Task: estimate the HSE06 on r²SCAN+rVV10 geometries result for Y_Al at the 180° (11-20) domain wall in wurtzite AlN (armchair polarity inversion boundary, 0 charge state, one defect for every 107 Å² of boundary) (remark: not checked against measurements).
Answer: defect–domain-wall binding energy (positive = attractive) 0.031 eV and defect energy offset between the two domains, magnitude 0.000 eV

Task: estimate the PBEsol on rescaled r²SCAN geometries result for an unsupported (111) film with a thickness of 3.02 nm, made of cubic W (space group Im-3m) (thickness of 33 atomic planes) (remark: not checked against measurements).
Answer: formation energy per atom relative to the parent bulk crystal at 0 K 0.253 eV atom⁻¹ and surface excess energy based on nominal area at 0 K 3.88 J/m²

Q: What does DD-RSH-CAM give for Sn_Ga in rhombohedral ZnInGaO4 (space group R3m) (remark: a further charge may be stable; this method missed its lab check)?
A: The highest thermodynamically stable charge state is 1 e and the lowest stable charge state is 0.00 e.

Task: estimate the a collision-limit estimate on CCSD(T)//PBE0-D3(BJ) result for the gas-phase reaction InHBr2 → InHBr + Br (remark: not checked against measurements).
Answer: log10(k∞,max/s⁻¹) at 200 °C -19.8, log10(k∞,max/s⁻¹) at 300 °C -13.4 and log10(k∞,max/s⁻¹) at 400 °C -9.0

Q: What does transition-state theory on ωB97M-V//r²SCAN+rVV10 give for the reaction Si-H* + HfCp(OMe)3 → Si-OMe* + HfH(C5H5)(OMe)2 (HfCp(OMe)3 = (cyclopentadienyl)trimethoxohafnium) on Si(100)-(2×1), with one H on each dimer atom (1.18 nm² cell, gas at 10 Pa) (remark: r2SCAN+rVV10 missed its lab check on sticking probabilities; the saddle covers only part of the step)?
A: The log10 of the net rate per site in s⁻¹ at 150 °C, ignoring competing reactions is -5.5, the log10 of the net rate per site in s⁻¹ at 250 °C, ignoring competing reactions is -5.3, the log10 of the net rate per site in s⁻¹ at 350 °C, ignoring competing reactions is -5.1 and the log10 of the net rate per site in s⁻¹ at 450 °C, ignoring competing reactions is -4.9.

Q: What does PBEsol on rescaled r²SCAN geometries (VASP) give for scandium on a gallium site at an antiphase domain boundary lying on (110) in cubic GaP (space group F-43m) (translated along the interface relative to the ideal geometry, total charge 0) (remark: not checked against measurements; the reference site may not be converged)?
A: The ΔE_seg (site adjacent to the fault plane, nearest position, negative = segregation favored) is 0.719 eV and the ΔE_seg (most favorable site near the fault, negative = segregation favored) is -0.166 eV.

Q: What does ωB97M-V//ωB97X-D3(BJ) give for gaseous LuF2 (name: lutetium difluoride)?
A: The Lu 6s character of the added electron's orbital in the geometry-optimised anion is 75 %, the Lu 5d character of the added electron's orbital in the geometry-optimised anion is 6 %, the share of the attached electron's orbital in the relaxed anion not accounted for by the isolated atoms' occupied shells is 16 % and the r.m.s. radius of the attached electron's orbital in the geometry-optimised anion is 2.4 Å.

Task: estimate the binary-encounter-Bethe (BEB) theory on Hartree-Fock orbitals with an ωB97M-V threshold result for gaseous Mg(OH)(OMe) (name: hydroxo(methoxo)magnesium) (remark: not checked against measurements).
Answer: maximum total electron-impact ionization cross section 9.10 Å² and peak position of the electron-impact ionization cross section 80 eV

Task: estimate the r²SCAN+rVV10 result for HCl-dosed hydroxylated m-HfO2(001), 7.6 bridging OH/nm² before dosing and 3.8 HCl/nm² adsorbed (1.05 nm² surface cell).
Answer: mean net atomic charge (Bader) of added H with 1 O neighbours 0.63 e and d(H-O), mean for added H bonded to 1 O 0.967 Å

Task: estimate the PBE0-D3(BJ)//ωB97X-D3(BJ) result for the unimolecular decomposition of WCl2Br(g) to WCl2(g) and Br(g) (remark: not checked against measurements; a ground state's spin is unsure).
Answer: bond dissociation energy (BDE) at 0 K 3.82 eV

Q: What does r²SCAN + SOC + Boltzmann transport with a constant mean free path give for LuIrSi (space group Pnma) (r2SCAN structure, axes b < a < c) (remark: not checked against measurements)?
A: The transverse Lorentz-force magnetoresistance Δρ/ρ (mean over three axes, B × MFP = 100 T nm) is 0.90 %, the transverse Lorentz-force magnetoresistance Δρ/ρ (mean over three axes, B × MFP = 1000 T nm) is 34 %, the longitudinal Lorentz-force magnetoresistance Δρ/ρ0 (three-axis mean, B × mean free path = 100 T nm) is 0.24 % and the longitudinal Lorentz-force magnetoresistance Δρ/ρ0 (three-axis mean, B × mean free path = 1000 T nm) is 8.1 %.

Task: estimate the r²SCAN-D4//ωB97X-D3(BJ) result for the gas-phase dissociative ionization e⁻ + Mg(NH2)(NEtMe) → Mg(NEtMe) + NH2⁺ + 2 e⁻ (remark: not checked against measurements).
Answer: thermodynamic threshold energy at 0 K 14.44 eV

Task: estimate the r²SCAN-D4//ωB97X-D3(BJ) result for electron-impact ion-pair formation from gas-phase Ga(OH2) giving H2O⁺ + Ga⁻ (remark: not checked against measurements; an atom's spin-orbit lowering may be too small).
Answer: thermodynamic threshold energy at 0 K 12.18 eV

Task: estimate the rev-vdW-DF2 result for the reaction CH2OH* → CHOH* + H* on Mo(110).
Answer: carbon-hydrogen distance in the activated complex (bond being broken) 1.56 Å, ν_imag of the transition state (magnitude, slab frozen) 1050 cm^-1, net atomic Bader charges summed over the adsorbate in the transition state -0.79 e and zero-point energy contribution to the forward activation barrier -0.13 eV

Task: estimate the ωB97M-V//ωB97X-D3(BJ) result for the gas-phase protolysis SiH3N(CH3)2 + N2H4 → SiH3NHNH2 + HN(CH3)2.
Answer: transmission coefficient κ (Eckart tunneling, highest TS, 100 °C) 4.2, transmission coefficient κ (Eckart tunneling, highest TS, 200 °C) 2.3, transmission coefficient κ (Eckart tunneling, highest TS, 300 °C) 1.7 and transmission coefficient κ (Eckart tunneling, highest TS, 400 °C) 1.5

Q: What does PBEsol ΔSCF on r²SCAN geometries give for Ge on La's site in hexagonal La2O3 (space group P-3m1) (charge -1, atom: Ge with 3 O at 1.91 to 2.08 Å, part of the defect) (remark: such values missed their lab check)?
A: The Ge 2p core-level shift with respect to Ge_La in the +1 charge state is -1.23 eV.

Task: estimate the r²SCAN+rVV10 result for the etch step *CuCl + *Cl → CuCl2(g) (the Cu is an adatom, and takes Cl from the terrace) on Cu(100) with 1.0 Cl per nm² on its terrace (1.01 nm² cell) (remark: not checked against measurements; a higher saddle may lie on the way).
Answer: Ea 0.18 eV and reverse barrier from the adsorbed products 0.13 eV

Task: estimate the DFT (r2SCAN) result for Mg-substituted InAs (F-43m, 3.7% Mg occupancy on the In site, 6.6×10²⁰ cm⁻³) (regular array of uncharged dopant atoms, r2SCAN+rVV10-optimized cell of the undoped host, spin-orbit effects omitted) (remark: the same calculation in HSE06 missed its lab check).
Answer: calculated doping-induced change in the separation of the host-like conduction and valence band edges 0.076 eV

Q: What does r²SCAN+rVV10//rev-vdW-DF2 give for the reaction cyclo[C(CH2CH3)CH2CH2CH2CH2CH2]* → cyclo[C(CH2CH3)CH2CH2CH2CH2CH]* + H* on Ru(10-15) (remark: not checked against measurements)?
A: The energy change of the surface reaction, each species adsorbed on its own is -0.85 eV.

Q: What does ωB97X-D3(BJ) give for gaseous IrCp(CNMe)⁻ (doublet, anion of: (cyclopentadienyl)(methyl isocyanide)iridium)?
A: The zero-point vibrational energy (ZPVE) is 3.536 eV.

Task: estimate the DFT (r2SCAN) result for cubic In2O3 (space group Ia-3) in which Hf replaces 3.12% of the In atoms (9.5×10²⁰ cm⁻³) (ordered neutral dopants, site CN = 6 (O neighbors), undoped-host lattice (r2SCAN), site sym. 2, w/o SOC) (remark: not checked against measurements; another form is close in energy, and other methods may prefer it).
Answer: number of free electrons per dopant atom 1

Q: What does r²SCAN+rVV10 give for atomic H adsorbed on amorphous SiO2 with 4.1 Si-CH3 per nm² (coverage 0.69 per nm², reacted: CH4 (with CH3 from the surface, unbound)) (remark: not checked against measurements; one small patch, and a learned potential made the glass; other products may be lower)?
A: The reactive adsorption energy E_ads vs. gas-phase adsorbate (more negative = stronger binding) is -0.82 eV.

Task: estimate the PBE0-D3(BJ)/SMD//B3LYP-D4 result for the aqueous oxidation of the Si-Si bond of Si(SiH3)(OH)2-SiH3 (a cluster model of silicon) by H2O2 (3 further explicit waters, etchant at 1 mol/L, an alternative to the lowest path found, multistep oxidation) (remark: this method missed its lab check).
Answer: Gibbs free energy barrier at 25 °C (largest rise from the reactants or any preceding minimum) 83.8 kJ/mol

Task: estimate the ωB97M-V//ωB97X-D3(BJ) result for the homogeneous gas-phase Ta((CH3)3CN)(N(CH3)2)3 + CH3OH reaction producing Ta((CH3)3CNH)(N(CH3)2)3(CH3O) (remark: not checked against measurements).
Answer: enthalpy of reaction at 298 K -112.4 kJ/mol, free enthalpy of reaction ΔrG at 100 °C and 1 bar -49.4 kJ/mol, free enthalpy of reaction ΔrG at 200 °C and 1 bar -32.2 kJ/mol, free enthalpy of reaction ΔrG at 300 °C and 1 bar -15.3 kJ/mol and free enthalpy of reaction ΔrG at 400 °C and 1 bar 1.5 kJ/mol